Q: What does HSE06 with spin–orbit coupling give for hole carriers in rhombohedral scandium sesquiselenide (Sc2Se3) [No. 148]?
A: The S (600 K, doping 1e+18 cm⁻³) is 530 μV K⁻¹, the S (600 K, doping 1e+19 cm⁻³) is 336 μV K⁻¹, the S (600 K, doping 1e+20 cm⁻³) is 164 μV K⁻¹ and the S (600 K, doping 1e+21 cm⁻³) is 57 μV K⁻¹.

Q: What does HSE06 with spin–orbit coupling give for hole carriers in tetragonal LaZnSbO [No. 129]?
A: The S (600 K, doping 1e+18 cm⁻³) is 210 μV K⁻¹, the S (600 K, doping 1e+19 cm⁻³) is 324 μV K⁻¹, the S (600 K, doping 1e+20 cm⁻³) is 170 μV K⁻¹ and the S (600 K, doping 1e+21 cm⁻³) is 68 μV K⁻¹.

Q: What does r²SCAN with spin–orbit coupling give for holes in α-GeSe [Pnma] (remark: The undoped crystal's own electrons and holes change the coefficient by 10 μV/K or more up to 10¹⁸ per cm³ at 900 K, and the second set's often at heavier doping and lower temperature too. Those values hang on the gap, and on giving electrons and holes the same relaxation time. r2SCAN usually makes a gap too narrow. HSE06 gives these bands a gap of 1.34 eV)?
A: The S (600 K, doping 1e+18 cm⁻³) is 653 μV K⁻¹, the S (600 K, doping 1e+19 cm⁻³) is 456 μV K⁻¹, the S (600 K, doping 1e+20 cm⁻³) is 264 μV K⁻¹ and the S (600 K, doping 1e+21 cm⁻³) is 102 μV K⁻¹.

Task: estimate the r²SCAN with spin–orbit coupling result for hole carriers in tetragonal silicon ditelluride (SiTe2) [No. 122] (remark: The undoped crystal's own electrons and holes change the coefficient by 10 μV/K or more up to 10¹⁸ per cm³ at 900 K, and the second set's often at heavier doping and lower temperature too. Those values hang on the gap, and on giving electrons and holes the same relaxation time. r2SCAN usually makes a gap too narrow. HSE06 gives these bands a gap of 1.35 eV).
Answer: S (600 K, doping 1e+18 cm⁻³) 533 μV K⁻¹, S (600 K, doping 1e+19 cm⁻³) 339 μV K⁻¹, S (600 K, doping 1e+20 cm⁻³) 178 μV K⁻¹ and S (600 K, doping 1e+21 cm⁻³) 102 μV K⁻¹

Task: estimate the HSE06 with spin–orbit coupling result for conduction electrons in tetragonal barium yttrium tantalate.
Answer: S (600 K, doping 1e+18 cm⁻³) -672 μV K⁻¹, S (600 K, doping 1e+19 cm⁻³) -474 μV K⁻¹, S (600 K, doping 1e+20 cm⁻³) -284 μV K⁻¹ and S (600 K, doping 1e+21 cm⁻³) -123 μV K⁻¹

Q: What does r²SCAN with spin–orbit coupling give for conduction electrons in orthorhombic Al5P3Se3 [No. 25]?
A: The S (600 K, doping 1e+18 cm⁻³) is -519 μV K⁻¹, the S (600 K, doping 1e+19 cm⁻³) is -326 μV K⁻¹, the S (600 K, doping 1e+20 cm⁻³) is -163 μV K⁻¹ and the S (600 K, doping 1e+21 cm⁻³) is -56 μV K⁻¹.

Q: What does r²SCAN with spin–orbit coupling give for conduction electrons in orthorhombic Sr2ZnP2 [No. 36]?
A: The S (600 K, doping 1e+18 cm⁻³) is -533 μV K⁻¹, the S (600 K, doping 1e+19 cm⁻³) is -337 μV K⁻¹, the S (600 K, doping 1e+20 cm⁻³) is -159 μV K⁻¹ and the S (600 K, doping 1e+21 cm⁻³) is -65 μV K⁻¹.

Q: What does r²SCAN with spin–orbit coupling give for conduction electrons in monoclinic SrBiO2(NO3) [No. 8]?
A: The S (600 K, doping 1e+18 cm⁻³) is -724 μV K⁻¹, the S (600 K, doping 1e+19 cm⁻³) is -526 μV K⁻¹, the S (600 K, doping 1e+20 cm⁻³) is -329 μV K⁻¹ and the S (600 K, doping 1e+21 cm⁻³) is -141 μV K⁻¹.

Q: What does r²SCAN with spin–orbit coupling give for conduction electrons in hexagonal LiPrGe [No. 189] (remark: The undoped crystal's own electrons and holes change the coefficient by 10 μV/K or more up to 10¹⁹ per cm³ at 300 K, up to 10²⁰ at 600 K and up to 10²⁰ at 900 K, and the second set's often at heavier doping and lower temperature too. Those values hang on the overlap, and on giving electrons and holes the same relaxation time. r2SCAN can close a real gap. In the DFT code and without spin-orbit coupling, HSE06 gives these bands no gap)?
A: The S (600 K, doping 1e+18 cm⁻³) is -40 μV K⁻¹, the S (600 K, doping 1e+19 cm⁻³) is -49 μV K⁻¹, the S (600 K, doping 1e+20 cm⁻³) is -80 μV K⁻¹ and the S (600 K, doping 1e+21 cm⁻³) is -24 μV K⁻¹.

Task: estimate the HSE06 with spin–orbit coupling result for electrons in hexagonal WO3 [P6/mmm].
Answer: S (600 K, doping 1e+18 cm⁻³) -599 μV K⁻¹, S (600 K, doping 1e+19 cm⁻³) -402 μV K⁻¹, S (600 K, doping 1e+20 cm⁻³) -214 μV K⁻¹ and S (600 K, doping 1e+21 cm⁻³) -51 μV K⁻¹

Q: What does HSE06 with spin–orbit coupling give for conduction electrons in rhombohedral Sr4HfO6 [No. 167]?
A: The S (600 K, doping 1e+18 cm⁻³) is -755 μV K⁻¹, the S (600 K, doping 1e+19 cm⁻³) is -557 μV K⁻¹, the S (600 K, doping 1e+20 cm⁻³) is -358 μV K⁻¹ and the S (600 K, doping 1e+21 cm⁻³) is -159 μV K⁻¹.

Q: What does HSE06 with spin–orbit coupling give for conduction electrons in NaCl-type strontium monotelluride?
A: The S (600 K, doping 1e+18 cm⁻³) is -567 μV K⁻¹, the S (600 K, doping 1e+19 cm⁻³) is -370 μV K⁻¹, the S (600 K, doping 1e+20 cm⁻³) is -183 μV K⁻¹ and the S (600 K, doping 1e+21 cm⁻³) is -54 μV K⁻¹.